{"formula": "BiFeO4", "sg": "No. 109", "case": "transition: Néel", "xc": "HSE06 fit to orders, Monte Carlo", "Néel temperature by the fit to orders in HSE06 [K]": 169}
{"formula": "FeO", "sg": "No. 15", "xc": "HSE06 fit to orders, Monte Carlo", "remark": "classical, and 414 K with the quantum factor", "Néel temperature by the fit to orders in HSE06 [K]": 276, "experiment": "FeO (wüstite, Fm-3m): Néel temperature = 198 K (iron-deficient Fe1-xO)"}
{"formula": "Ni3O4", "sg": "No. 65", "xc": "HSE06 fit to orders, Monte Carlo", "remark": "classical, and 549 K with the quantum factor", "Néel temperature by the fit to orders in HSE06 [K]": 275}
{"formula": "Ca2AlCrO5", "sg": "No. 46", "case": "transition: Néel", "xc": "HSE06 fit to orders, Monte Carlo", "Néel temperature by the fit to orders in HSE06 [K]": 145}
{"formula": "CsYMnSe3", "sg": "No. 63", "case": "transition: Néel", "xc": "HSE06 fit to orders, Monte Carlo", "remark": "from a model that lacks a coupling along its rows", "Néel temperature by the fit to orders in HSE06 [K]": 61}
{"formula": "Bi2FeO6", "sg": "No. 15", "case": "transition: Néel", "xc": "HSE06 fit to orders, Monte Carlo", "Néel temperature by the fit to orders in HSE06 [K]": 17}
{"formula": "Cr2SiO4", "sg": "No. 70", "case": "transition: Néel", "xc": "HSE06 fit to orders, Monte Carlo", "Néel temperature by the fit to orders in HSE06 [K]": 95}